Task: estimate the RPBE at r2SCAN's lattice result for the silicon-vacancy pair (Si_Zn–V_Zn) in ZnO (charge 0, C1 symmetry, local vibrational mode: the highest of 5 found about its light atoms, mainly a stretch of O-Si) (remark: its lab check passed, but had no case like this; further local modes may be missing).
Answer: harm. freq. 924 cm-1

Q: What does r2SCAN+rVV10 give for the band of the wag of BH2 bonded to B (mixed with the wag of H bonded to two B; torsion of BH2 bonded to B; one mode per cell) at the reacting site after the step Si-H* + B2H6 → Si-B2H5* + H2 on Si(100)-(2×1):H with one H bonded to each Si of every dimer (cell area 1.2 nm²) (remark: the product may have lower forms)?
A: The harm. freq. is 918 cm-1.

Q: What does HSE06 at r2SCAN's lattice give for a vacancy of Sc next to interstitial H in cubic Sc2O3 [Ia-3] (charge 0, C1 symmetry, local vibrational mode: the 2nd highest of 4, a bend or wag of H across its bond to O)?
A: The harm. freq. is 920 cm-1.

Task: estimate the GGA-PBEsol result for the band of the Ge-H stretch of GeH bonded to Ge and two Si (one mode per cell) at the reacting site before the step O-H* + Hf(NMe2)4 → O-Hf(NMe2)3* + HNMe2 on Si₀.₅Ge₀.₅(100) decorated with OH on each dimer's Si atom and H on its Ge atom, zigzag along the row (cell area 1.2 nm²) (remark: one random arrangement of the alloy).
Answer: harm. freq. 1978 cm-1

Task: estimate the r2SCAN+rVV10 result for the band of the bend of OH bonded to Hf (one mode per cell) at the reacting site after the step Hf-O-H* + ZnEt2 → Hf-O-ZnEt* + C2H6 (earlier: HfCl4 binds at O-H and loses Cl as HCl, then H2O replaces the grafted group's Cl with OH, releasing HCl (three times)) on (101)-oriented alpha-cristobalite SiO₂ with 4.9 Q3 Si-OH surface sites per nm² (cell area 1.6 nm²) (remark: such values missed their lab check in r2SCAN+rVV10; the product may have lower forms; less sure, as it couples to atoms that were held).
Answer: harm. freq. 486 cm-1

Task: estimate the GGA-PBEsol result for the band of the C-H stretch of CH3 bonded to N (one mode per cell) at the reacting site after the step Hf(NMe2)4 → Hf(NMe2)3* + NMe2* on bare GaN(10-10) (1.0 nm² cell) (remark: the product may have lower forms).
Answer: harm. freq. 3013 cm-1

Q: What does r2SCAN+rVV10 give for the band of the antisymmetric Si-C stretch of CH3 bonded to Si (mixed with the rock of CH3 bonded to Si; 2 modes per cell) at the reacting site before the step Cl* + SiMe3* → SiMe3Cl (earlier: SiMe3Cl dissociates at its bond to Cl) on pristine Ir(111) (cell area 1.0 nm²) (remark: such values missed their lab check in r2SCAN+rVV10)?
A: The intensity-weighted average harmonic wavenumber is 670 cm-1 and the ν̃_harm with H replaced by ²H is 529 cm-1.

Q: What does PBEsol at r2SCAN's lattice give for the carbon-scandium pair (C_O–Sc_Hf) in o-HfO₂ [Pca2₁] (charge +2, at a 3-fold site of O, C1 symmetry, local vibrational mode: the 2nd highest of 2, an asymmetric O-C-O stretch) (remark: its lab check passed, but had no case like this)?
A: The harm. freq. is 919 cm-1.

Q: What does GGA-PBEsol give for the band of the bend of OH bonded to In and Zn (the higher in wavenumber of 2 such; one mode per cell) at the reacting site before the step O-H* + O-SiH2(NHtBu)* → (O)2SiH2* + tBuNH2 (earlier: SiH2(NHtBu)2 binds at O-H and loses NHtBu as tBuNH2) on amorphous InGaZnO₄ with a surface OH density of 6.9 nm⁻² (cell area 1.2 nm²) (remark: such values missed their lab check in r2SCAN+rVV10; one small patch, and a learned potential made the glass)?
A: The harm. freq. is 896 cm-1.

Q: What does r2SCAN+rVV10 give for the band of the antisymmetric C-H stretch of CH3 bonded to N (2 modes per cell) at the reacting site after the step SiMe3(NMe2) → SiMe3* + NMe2* on bare Rh(111) (1.0 nm² cell) (remark: such values missed their lab check in r2SCAN+rVV10; the product may have lower forms)?
A: The intensity-weighted average harmonic wavenumber is 3038 cm-1, the 0→1 transition wavenumber (Morse oscillator estimate) is 2875 cm-1 and the ν̃_harm with H replaced by ²H is 2252 cm-1.

Q: What does PBEsol at r2SCAN's lattice give for the tellurium-hydrogen pair (Te_As–Hᵢ) in AlAs (charge 0, C3v symmetry, local vibrational mode: the highest of 2, mainly a stretch of Al-H)?
A: The vibrational wavenumber in the harmonic approximation using a cell with 64 sites and a single k point is 1433 cm-1.

Q: What does rev-vdW-DF2 give for the band of the antisymmetric Mo-F stretch of F bonded to Mo (one mode per cell) at the reacting site after the step MoF6 → MoF5* + F* on clean alpha-Al₂O₃ (0001) (cell area 1.4 nm²) (remark: such values missed their lab check in r2SCAN+rVV10; the product may have lower forms; less sure, as it couples to atoms that were held)?
A: The harm. freq. is 610 cm-1.